Within r2SCAN, intermetallic CsNa2YBi2 (space group P2/c) is found to have a mass per unit volume of 4.86 g/cm³, a ΔE vs. competing phases of 27 meV atom⁻¹ and an E_coh of 2.64 eV/atom.

Within r2SCAN+rVV10, molybdenum monosulfide (space group Pnma) is found to have a mass per unit volume of 7.35 g/cm³, a ΔE vs. competing phases of 220 meV atom⁻¹, an E_coh of 5.06 eV/atom and a total density of states (TDOS) at EF of 0.74 per eV per atom.

Within r2SCAN, calcium ruthenium oxide (CaRu2O5) (space group Cmc21) is found to have a mass per unit volume of 6.29 g/cm³, a ΔE vs. competing phases of 175 meV atom⁻¹ and an E_coh of 5.18 eV/atom.

bixbyite-type thulium(III) sulfide was studied in r2SCAN, where its mass per unit volume equals 5.92 g/cm³ and its ΔE vs. competing phases equals -51 meV atom⁻¹. Experimentally, Tm2S3 (Ho2S3 type, P21/m) has a density of 6.27 g/cm³.

CrV2O5 (space group Cc) was studied in r2SCAN+U, where its mass per unit volume equals 4.78 g/cm³ and its ΔE vs. competing phases equals -4 meV atom⁻¹.

magnesium titanium oxide (Mg3Ti3O8) (space group C2/c) was studied in r2SCAN+U, where its mass per unit volume equals 3.73 g/cm³ and its ΔE vs. competing phases equals 0 meV atom⁻¹.

Within r2SCAN, indium carbide (In4C) (space group Pm-3m) is found to have a mass per unit volume of 7.07 g/cm³, a ΔE vs. competing phases of 729 meV atom⁻¹, an E_coh of 2.71 eV/atom and a total density of states (TDOS) at EF of 0.47 per eV per atom.

Within r2SCAN+rVV10, silver gallium niobium sulfide (AgGaNb2S5) (space group Pmmm) is found to have a mass per unit volume of 5.20 g/cm³, a ΔE vs. competing phases of 313 meV atom⁻¹, an E_coh of 4.62 eV/atom and a total density of states (TDOS) at EF of 0.38 per eV per atom.

Within r2SCAN+rVV10, chromium indium arsenide (Cr2InAs3) (space group Pmn21) is found to have a mass per unit volume of 6.13 g/cm³, a ΔE vs. competing phases of 93 meV atom⁻¹, an E_coh of 3.52 eV/atom and a total density of states (TDOS) at EF of 0.15 per eV per atom.

Within optB86b-vdW, intermetallic LiBi (space group Cmcm) (no spin) is found to have a mass per unit volume of 6.97 g/cm³ and a total density of states (TDOS) at EF of 0.293 per eV per atom. In experiments on LiBi (tetragonal, P4/mmm), the density is 7.43 g/cm³ (X-ray).

aluminum phosphate (space group I-4) was studied in r2SCAN, where its mass per unit volume equals 2.54 g/cm³, its ΔE vs. competing phases equals 311 meV atom⁻¹ and its E_coh equals 5.61 eV/atom. In experiments on AlPO4 (phase not stated), the density is 2.6 g/cm³ (298 K).

manganese iron nitride (MnFe4N5) (space group Imm2) was studied in r2SCAN, where its mass per unit volume equals 5.32 g/cm³, its E_coh equals 4.79 eV/atom and its total density of states (TDOS) at EF equals 0.305 per eV per atom.

Zr2OSe3 (space group C2/m) was studied in r2SCAN+rVV10, where its mass per unit volume equals 5.61 g/cm³, its ΔE vs. competing phases equals 92 meV atom⁻¹ and its E_coh equals 5.86 eV/atom.

bismuth copper aluminum sulfide (Bi2CuAlS5) (space group Cmc21) was studied in r2SCAN+rVV10, where its mass per unit volume equals 5.61 g/cm³, its ΔE vs. competing phases equals 38 meV atom⁻¹ and its E_coh equals 3.79 eV/atom.

titanium silicide (Ti7Si3) (space group I4) was studied in r2SCAN, where its mass per unit volume equals 4.45 g/cm³, its ΔE vs. competing phases equals 37 meV atom⁻¹, its E_coh equals 5.28 eV/atom and its total density of states (TDOS) at EF equals 0.60 per eV per atom.

copper nickel tungsten sulfide (Cu2NiWS5) (space group P-3m1) was studied in r2SCAN+rVV10, where its mass per unit volume equals 6.09 g/cm³, its ΔE vs. competing phases equals 111 meV atom⁻¹, its E_coh equals 4.55 eV/atom and its total density of states (TDOS) at EF equals 0.38 per eV per atom.

chromium germanide (CrGe2) (space group P4/mmm) was studied in r2SCAN, where its mass per unit volume equals 6.98 g/cm³, its E_coh equals 3.65 eV/atom and its total density of states (TDOS) at EF equals 0.211 per eV per atom.

Within r2SCAN, YGeO3 (space group P21/c) is found to have a mass per unit volume of 4.44 g/cm³, a ΔE vs. competing phases of 197 meV atom⁻¹ and an E_coh of 5.95 eV/atom.

iron technetium fluoride (FeTcF7) (space group C2221) was studied in r2SCAN+U+rVV10, where its mass per unit volume equals 4.36 g/cm³.

manganese gallium germanide (Mn10Ga3Ge3) (space group P-62m) was studied in PBEsol, where its mass per unit volume equals 7.75 g/cm³, its ΔE vs. competing phases equals 115 meV atom⁻¹ and its total density of states (TDOS) at EF equals 0.69 per eV per atom.

NaCl-type thorium mononitride was studied in LDA, where its mass per unit volume equals 12.33 g/cm³, its ΔE vs. competing phases equals -130 meV atom⁻¹ and its total density of states (TDOS) at EF equals 0.51 per eV per atom. As measured, ThN (Fm-3m) has a density of 11.9 g/cm³.

hafnium aluminum germanide (HfAl2Ge) (space group I4/mmm) (no spin) was studied in r2SCAN, where its mass per unit volume equals 7.50 g/cm³, its E_coh equals 4.74 eV/atom and its total density of states (TDOS) at EF equals 0.356 per eV per atom.

Al3TcO6 (space group P2/c) was studied in r2SCAN, where its mass per unit volume equals 5.02 g/cm³ and its E_coh equals 6.17 eV/atom.

copper iron titanium oxide (Cu4FeTiO6) (space group Cm) was studied in r2SCAN+U, where its mass per unit volume equals 5.36 g/cm³ and its ΔE vs. competing phases equals 25 meV atom⁻¹.

wurtzite magnesium selenide was studied in r2SCAN, where its mass per unit volume equals 3.26 g/cm³, its ΔE vs. competing phases equals -728 meV atom⁻¹ and its E_coh equals 3.59 eV/atom. Measurements on MgSe (phase not stated) find a density of 4.21 g/cm³ and a cohesive energy of 662 kJ/mol, or 3.43 eV per atom (heats of formation).

Within r2SCAN, Ga19Ru4O15 (space group P-1) (no spin) is found to have a mass per unit volume of 7.45 g/cm³, an E_coh of 4.65 eV/atom and a total density of states (TDOS) at EF of 0.112 per eV per atom.

Within r2SCAN+rVV10, intermetallic LuVBi2 (space group Cmcm) is found to have a mass per unit volume of 10.11 g/cm³, a ΔE vs. competing phases of 65 meV atom⁻¹, an E_coh of 4.07 eV/atom and a total density of states (TDOS) at EF of 0.38 per eV per atom.

Within r2SCAN+U, iron oxyfluoride (space group Pnma) is found to have a mass per unit volume of 4.18 g/cm³. In experiments on FeOF (rutile, P42/mnm), the density is 4.55 g/cm³ (single crystal, X-ray density, X-ray cell).

ordered Sc1.5In1.5NO3F8 (space group P-1) was studied in r2SCAN, where its mass per unit volume equals 3.42 g/cm³, its ΔE vs. competing phases equals -1 meV atom⁻¹ and its E_coh equals 4.72 eV/atom.

nickel manganese titanium nitride (NiMnTi2N4) (space group Pmmn) was studied in r2SCAN, where its mass per unit volume equals 5.16 g/cm³, its ΔE vs. competing phases equals 115 meV atom⁻¹, its E_coh equals 5.58 eV/atom and its total density of states (TDOS) at EF equals 0.23 per eV per atom.

Within r2SCAN+U, Ni2ScNbO6 (space group R32) is found to have a mass per unit volume of 5.35 g/cm³ and a ΔE vs. competing phases of 51 meV atom⁻¹.

LiCa2CuSeS2 (space group R-3m) was studied in r2SCAN, where its mass per unit volume equals 3.45 g/cm³, its ΔE vs. competing phases equals 22 meV atom⁻¹ and its E_coh equals 4.31 eV/atom.